We ran PBE+U on the iron thallium vanadium oxide FeTl₂V₂O₈ in P4bm, tetragonal and found that its formation enthalpy is -1.81 eV/atom. When a 2D sheet of Sb₈Se₆Te₅S (+2% in-plane biaxial strain) is calculated with DFT-LDA, the ⟨dNN⟩ is 2.729 Å, the thickness d from the bottommost to the topmost atom is 10.98 Å, the shortest bond length from Te to its first coordination sphere is 2.824 Å and the longest Te bond length in the first coordination shell is 3.336 Å. When the gallium indium nitride Ga₅InN₆ in R3, rhombohedral is calculated with GFN1-xTB (tight binding), the mean atomic volume is 13.6 Å^3/atom. We ran GGA-PBEsol on SrCa3F8 in Pm-3m (+1% uniaxial strain along [111]) and found that its static εr is 8.0. When AgIn in Fd-3m is calculated with GGA-PBEsol, the formation enthalpy is 0.09 eV/atom. We ran PBE0@PBE on a 2D sheet of AlN (aluminum nitride) and found that its computed lowest direct bandgap is 5.600 eV. We ran GGA-PBEsol on Cd₃SbAs in Cmme, orthorhombic and found that its a-axis length is 8.484 Å, its lattice parameter b is 9.661 Å, its c is 6.693 Å, its density is 6.465 g/cm3, its ⟨dNN⟩ is 2.761 Å and its shortest bond length from Cd to its first coordination sphere is 2.714 Å. We ran rev-vdW-DF2 on MnZnBr4 in P2/m and found that its CBM effective mass is 0.93 m₀. We ran GGA-PBE on intermetallic La₂CdSn in Amm2, orthorhombic and found that its mean atomic volume is 32.5 Å^3/atom. We ran PBE+D3(BJ) on the molybdenum tungsten telluride MoW₃Te₈ in Pm, monoclinic (under uniaxial strain of -1.2% in the [100] direction) and found that its DOS near EF (about ±0.4 eV) is 0.296 states/eV per atom, its strain energy is 1.532 meV/atom and its applied uniaxial stress (σ > 0 for tension) is -1.716 GPa. We ran PET-MAD-S 1.6 (machine-learned potential) on γ-germanium(IV) nitride in Fd3̄m, cubic ((001) in-plane biaxial strain of +1.5%) and found that its mean atomic volume is 10.0 Å^3/atom. We ran revPBE on intermetallic TiW in Cmmm, orthorhombic ((001)-plane biaxial strain: +2%, cell clamped out of plane) (remark: without LO-TO splitting) and found that its ω_max(Γ) is 205 cm^-1. When ThNi2H2 in P6/mmm is calculated with MS2, the formation enthalpy is -0.36 eV/atom. When wurtzite SiGe is calculated with GGA-PBE, the relative energy vs. the I4̄m2 polymorph is -282.0 meV/atom. We ran HSE06@PBE on a sheet of In2GaSe2S (+1.5% uniaxial strain along a shortest lattice vector, other dimensions held) and found that its electron affinity χ is 4.19 eV. We ran r²SCANh on Cd₂SeTe in P3m1, trigonal and found that its computed lowest direct bandgap is 1.128 eV.